DFT results

Pd1 Pt1 W1 [Cmcm] (+3.6% biaxial strain in the (100) plane) was studied in EAM (force field), where its energy relative to the unstrained cell equals 34.80 meV/atom and its mean in-plane stress, positive in tension equals 9.298 GPa.
CdHg4Se3Te2 [Imm2] (+1.6% biaxial strain in the (001) plane) was studied in r²SCAN+rVV10, where its energy relative to the unstrained cell equals 1.540 meV/atom and its mean in-plane stress, positive in tension equals 0.507 GPa.
Within r²SCAN+D3(BJ)-ATM, Pt2 S2 Se4 Ti1 [P3m1] (-1% biaxial strain in the (0001) plane) is found to have an energy relative to the unstrained cell of 2.075 meV/atom and a mean in-plane stress, positive in tension of -1.646 GPa.
Within PET-MAD-S 1.6 (machine-learned potential), Pb5 Pt6 Sn1 [R32] (-2.25% biaxial strain in the (0001) plane) is found to have an energy relative to the unstrained cell of 11.73 meV/atom and a mean in-plane stress, positive in tension of -3.800 GPa.
Mg3 N2 [P63/mmc] (-2.25% biaxial strain in the (0001) plane, other dimensions held) was studied in DFT (LDA), where its energy relative to the unstrained cell equals 14.13 meV/atom and its mean in-plane stress, positive in tension equals -8.371 GPa.
Within DFT (PBEsol), Sc2 Se1 Te2 [Cc] (+1.5% shear strain between [010] and [001]) is found to have an energy relative to the unstrained cell of 0.669 meV/atom and a shear stress of 0.525 GPa.
2H-WSe2 (+3% uniaxial strain along [11-20], other dimensions held) was studied in r²SCAN+D3(BJ), where its energy relative to the unstrained cell equals 10.70 meV/atom and its uniaxial stress, positive in tension equals 5.437 GPa.
Within DFT (PBEsol), Ge1 Si2 Sn1 [Fmm2] (+1.5% uniaxial strain along [001]) is found to have an energy relative to the unstrained cell of 1.448 meV/atom and a uniaxial stress, positive in tension of 1.294 GPa.
Within PET-OMAD-S+D3(BJ) (machine-learned potential), As1 B1 Ga1 N1 [P-6m2] (+1% biaxial strain in the (0001) plane) is found to have an energy relative to the unstrained cell of 4.790 meV/atom and a mean in-plane stress, positive in tension of 4.963 GPa.
As2 Ga6 In1 P5 [R3m] (-2.25% uniaxial strain along [11-20]) was studied in DFT (PBEsol), where its energy relative to the unstrained cell equals 4.240 meV/atom and its uniaxial stress, positive in tension equals -2.837 GPa.
Within rVV10, S1 Se1 W1 [P-6m2] (+3.6% shear strain between [1-100] and [0001]) is found to have an energy relative to the unstrained cell of 1.130 meV/atom and a shear stress of 0.477 GPa.
antifluorite Li2O (+1.6% biaxial strain in the (110) plane) was studied in PET-MAD-S 1.6+D3(BJ) (machine-learned potential), where its energy relative to the unstrained cell equals 2.735 meV/atom and its mean in-plane stress, positive in tension equals 3.450 GPa.
Ba1 Bi4 Cs4 Sr3 [I-42m] (+0.8% biaxial strain in the (001) plane) was studied in PET-OMat-S (machine-learned potential), where its energy relative to the unstrained cell equals 0.410 meV/atom and its mean in-plane stress, positive in tension equals 0.152 GPa.
Cl6 Li1 Na2 Rh1 [R3] (+0.8% uniaxial strain along [0001]) was studied in DFT (PBEsol), where its energy relative to the unstrained cell equals 0.090 meV/atom and its uniaxial stress, positive in tension equals 0.152 GPa.
Within vdW-DF-C09, Al1 B3 N4 [Cm] (-0.8% uniaxial strain along [100]) is found to have an energy relative to the unstrained cell of 0.344 meV/atom and a uniaxial stress, positive in tension of -1.643 GPa.
Within EAM (force field), Al1 Mg2 Pd2 [Immm] (+1.5% uniaxial strain along [001], other dimensions held) (remark: doubtful: it relaxed to a cell whose proportions differ from the given one's by over 8%) is found to have an energy relative to the unstrained cell of 1.250 meV/atom and a uniaxial stress, positive in tension of 1.366 GPa.
Ag1 C1 N1 O1 [Cmcm] (-1% biaxial strain in the (100) plane) was studied in MACE-MPA-0+D3(BJ) (machine-learned potential), where its energy relative to the unstrained cell equals 0.701 meV/atom and its mean in-plane stress, positive in tension equals -0.730 GPa.
As2 K3 Na2 Rb1 [P3m1] (-1% uniaxial strain along [11-20]) was studied in PET-OMat-S (machine-learned potential), where its energy relative to the unstrained cell equals 0.260 meV/atom and its uniaxial stress, positive in tension equals -0.250 GPa.
Pb1 Se1 Sn1 Te1 [Amm2] (-1% biaxial strain in the (010) plane) was studied in rev-vdW-DF2, where its energy relative to the unstrained cell equals 1.194 meV/atom and its mean in-plane stress, positive in tension equals -0.569 GPa.
Within PBEsol+D4, Hg1 Mg3 S4 [P-43m] (+1% biaxial strain in the (110) plane) is found to have an energy relative to the unstrained cell of 1.266 meV/atom and a mean in-plane stress, positive in tension of 0.895 GPa.
CsYIn2I4Br2 [P1] (+1% uniaxial strain along [001]) was studied in DFT (PBEsol), where its energy relative to the unstrained cell equals 0.088 meV/atom and its uniaxial stress, positive in tension equals 0.059 GPa.
Pb2 S1 Se2 Sn1 [P-3m1] (+1% biaxial strain in the (10-10) plane) was studied in vdW-DF2, where its energy relative to the unstrained cell equals 1.524 meV/atom and its mean in-plane stress, positive in tension equals 0.777 GPa.
Within DFT (r2SCAN), As4 In5 Sb1 [R3m] (-1.5% uniaxial strain along [11-20]) is found to have an energy relative to the unstrained cell of 1.340 meV/atom and a uniaxial stress, positive in tension of -1.046 GPa.
Ca1 O2 Sr1 [I41/amd] (+3% uniaxial strain along [110]) was studied in r²SCAN+D3(BJ)-ATM, where its energy relative to the unstrained cell equals 6.755 meV/atom and its uniaxial stress, positive in tension equals 4.653 GPa.